PrNiRhAs2 (P4/nmm), compare: mixture | DFT-LDA (remark: 4f moments left out) | largest magnetic moment on any atom from DFT-LDA: 0.00 μ_B